DFT results

PbVO3 (space group P4mm) by r2SCAN+U => bulk modulus 65 GPa